Computed values

| formula | space group | system | method | remark | result |
|---|---|---|---|---|---|
| the gas-phase reaction CH3CHCHN(CH3)CH3 → CH3N(CH3)CHCHCH2 + H | - | - | PBE0-D3(BJ) | not checked against measurements | reaction enthalpy at 298 K 335.8 kJ mol⁻¹; ΔS_rxn (298 K, 1 bar) 118 J/(mol K) |
| amorphous Ta2O5 with 4.7×10¹⁴ OH/cm² | - | tricarbonyl(trimethylenemethane)ruthenium adsorbed on a full inhibitor layer of aniline (bound by aniline + OH* → C6H6N* + H2O; 3.9 per nm²), less one molecule per cell,, 1.27 nm² slab cell, gas phase at 10 Pa | transition-state theory on optB88-vdW//r2SCAN+rVV10 | not checked against measurements; one patch of a glass that a learned potential made; the slab has a lower form; with estimated vibrations | log10 of the equilibrium fractional coverage of the molecular (non-dissociated) precursor state at 250 °C, ignoring its reactions -7.0 |
| Al2O3 with an amorphous structure | - | reaction Al-O + H2 → Al-H + H-O of one molecule with one Al-O bond, one typical bond, r = 1.79 Å, θ(Al–O–Al) = 121°/129° to it, nearest neighbors of attacked Al: 5 O, of leaving O: 3 Al | r2SCAN+rVV10 | barely checked against measurements; a learned potential made the glass; probably about 0.2 eV too low, to judge by coupled cluster on molecules; the search is unsure in glasses with a metal; includes the molecule's move from another atom, where it may react more easily; the attacked bond doesn't fully break; a higher saddle may lie on the way | barrier height from the molecule's lowest-energy configuration adjacent to the bond 1.65 eV |
| clean Ru(0001) | - | reaction Ru(EtCp)2 → C14H17Ru* + H* (by C-H scission; Ru(EtCp)2 = bis(ethylcyclopentadienyl)ruthenium) at a full inhibitor layer of butanal (bound by butanal → C4H7O* + ½ H2; 3.8 per nm²), less one molecule per cell,, 1.57 nm² slab cell, gas phase at 10 Pa | transition-state theory on r2SCAN+rVV10 | not checked against measurements; the inhibitors move aside, over an unknown barrier; with estimated vibrations | log₁₀ of the Arrhenius prefactor for the surface reaction starting from the adsorbed state, in s⁻¹, at 250 °C 12.8; base-10 logarithm of the unimolecular rate constant from the adsorbed state in s⁻¹ at 250 °C 13.0; log10 of the rate constant of the reverse reaction in s⁻¹ at 250 °C 6.2; lg of the reactive collision probability at the surface at 250 °C 0.0 |
| Co cluster with 6 atoms on Mo(110) | - | unreacted with the surface | RPBE | the same calculation in r2SCAN+rVV10 missed its lab check; its magnetic state differs between methods | energy of the heaped or upright form less the flat-lying form 0.71 eV |
| β-phase Si3N4 (0001) surface with areal densities of 6.0 NH2/nm² and 6.0 NH/nm² | - | band of the bend of NH bonded to two Si (the higher in wavenumber of 2 such; one mode per cell) at the reacting site before the step N-H* + SiMe2(NMe2)2 → N-SiMe(NMe2)2* + CH4, simulation cell of 1.5 nm² | r2SCAN+rVV10 | such values missed their lab check in r2SCAN+rVV10 | ω_harm 1213 cm-1; harmonic wavenumber after deuteration (H → D) 1017 cm-1 |
| wurtzite aluminum nitride | - | silicon dopant on a nitrogen site, net spin moment: 1 μB for charge +4, 2 μB for charge +3 | r2SCAN meta-GGA | it has rearranged away from the named sites; one charge is never the lowest (negative U); an unsure charge correction; this method missed its lab check | (3+/4+) transition level above the valence band 0.43 eV; (3+/4+) transition level below the conduction band 4.47 eV |
| prereactive complex (MoOCl4 + Si(NH2)(OSiH3)3 → MoO(NHSi(OSiH3)3)Cl3 + HCl, gas phase) | - | singlet; second reactant: a molecular model of an amino group on oxide; surface modeled: silicon oxynitride | ωB97M-V//ωB97X-D3(BJ) | not checked against measurements | ΔH_298 with respect to the isolated reactants -82.9 kJ mol⁻¹ |
| rutile SnO2 | P42/mnm | Al on Sn's site, charge +1, spin 1, about C1 symmetry, nucleus: Sn with 6 O at 2.06 to 2.09 Å, 3.68 Å from the atom with the most spin | r2SCAN on HSE06 geometries | - | atomic spin population (Voronoi partitioning) -0.002 electrons |
| brookite TiO2:Nd (2 Nd_Ti + 1 V_O per 16 f.u.) | - | energetically preferred among sampled configurations, mechanically free | DFT (PBEsol) | the same calculation in r2SCAN+rVV10 missed its lab check; the rutile cell is partly reconstructed; the rutile cell can't hold a distortion that may lower it; the brookite cell is partly reconstructed; these methods wrongly put other TiO2 phases below rutile; the brookite cell's phonons weren't tested | total energy with respect to the rutile phase -61.7 meV per formula unit |
| bare m-HfO2(-111) surface | - | C atom (in C6H16NSi; bonded to H, N and 2 C; one of 2 alike) of reacted SiH3(NiPr2) (split into C6H16NSi (on O) and H (on Hf)), adsorbate coverage of 0.76 per nm² | HSE06 ΔSCF on r2SCAN+rVV10 geometries | not checked against measurements; other products may be lower | core-level C 1s binding-energy shift (relative to C bonded to H, N and 2 C in gaseous SiH3(NiPr2)) -0.25 eV |
| bare NiSi(010), in the setting Pnma, whose b is the shortest axis | - | Cl atom (bonded to Mo, and to 2 Ni of the surface) of intact adsorbed MoCl5, coverage 0.89 per nm² | r2SCAN ΔSCF on r2SCAN+rVV10 geometries | its lab check passed, but had no case like this; the thin slab distorts; the surface is metastable, as it has a lower form; partly dissociated, with a bond stretched by over 18%; at best metastable, as a reacted form is lower | binding energy Eb of the chlorine 2p3/2 level with respect to the Fermi energy after calibration to one experimental line 198.16 eV |